Simulation summary

- CuAu-ordered Ga2SbAs (P-4m2): LAK (remark: doubtful: it includes the strain energy of another functional's geometry) mixing enthalpy with respect to F-43m GaSb and F-43m GaAs 36.57 meV/atom